Calculated properties

In2LiS3I (Cm, #8) by r2SCAN+rVV10 => mean Bader atomic volume of lithium 3.8 Å³, mean Bader atomic volume of indium 19.4 Å³, mean Bader atomic volume of sulfur 32.9 Å³, mean Bader atomic volume of iodine 46.3 Å³
GaSr6N (C2/m, #12) by r2SCAN+rVV10 => mean Bader atomic volume of strontium 35.9 Å³, mean Bader atomic volume of gallium 71.9 Å³, mean Bader atomic volume of nitrogen 22.7 Å³
ZnSr2P (Amm2, #38) by r2SCAN+rVV10 => mean Bader atomic volume of strontium 21.3 Å³, mean Bader atomic volume of zinc 31.1 Å³, mean Bader atomic volume of phosphorus 35.8 Å³
Ga4Cu2Hf3 (Cm, #8) by r²SCAN => mean Bader atomic volume of hafnium 15.1 Å³, mean Bader atomic volume of copper 15.3 Å³, mean Bader atomic volume of gallium 17.5 Å³